First-principles data

When In1 N4 Sc1 Y2 in #12 is calculated with vdW-DF-cx (remark: doubtful: it includes the strain energy of another functional's geometry), the formation energy is -1.69 eV per atom.